Computed values

Within BEEF-vdW, an In_Ga center (site 1 of 4) in Ga₂AlAsSb₂ (space group Pm, #6) (1 in 8) (remark: doubtful: it includes the strain energy of another functional's geometry) is found to have a substitution energy of 0.4 eV. Within PBEsol, the (1 1 0) face of WMoGe₂Si₂ (space group P4/mmm, #123) (4.6 Å film) is found to have a work function of 4.5 eV. Within PBEsol, the Ti-Mo-Rh compound Ti₄MoRh₁₁ (space group Amm2, #38) (close pair) is found to have a density of states within about 0.4 eV of the Fermi level of 0.835 states/eV per atom and an interaction energy of the pair (negative for attraction) of 0.072 eV. A Sb_Sn[0] center in MnSn₂SbO₈ (space group Cmmm, #65) (24-atom cell) was studied in r2SCAN, where its mean outward shift of the defect site's first shell of neighbours equals -0.062 Å and its largest shift of a host atom equals 0.090 Å. Within vdW-DF2, ordered ZnS₀.₂Te₀.₈ (space group Imm2, #44) is found to have a mean electron effective mass of 0.08 electron masses. Within PBEsol, the (1 0 0) face of Nb₂WSi₂ (niobium tungsten silicide) (space group P4/mbm, #127) (9.8 Å film) is found to have a calculated band gap of 0.0 eV. The (1 0 0) face of Hf₂TiMoSi₂ (hafnium titanium molybdenum silicide) (space group P2₁/m, #11) (13.8 Å film) was studied in HSE12s, where its calculated band gap equals 0.0 eV. Within r2SCAN+D3(BJ), a 2D slab of HfZrTi₂Se₈ (hafnium zirconium titanium selenide) (space group C2/m, #12) (1 layer) is found to have an electron affinity of 5.4 eV.